- bare monoclinic HfO2(001), surface Hf atom (bonded to 6 O; 0.8 Å below the adsorbate-free surface's top heavy atom) beside intact adsorbed SiMe3Cl, coverage 0.95 per nm²: HSE06 ΔSCF on r2SCAN+rVV10 geometries (remark: its lab check passed, but had no case like this; the surface is metastable, as it has a lower form; at best metastable, as a reacted form is lower; a bond of the surface opens; less sure for a transition metal in a compound) Hf 4f7/2 CLS relative to the substrate component -0.21 eV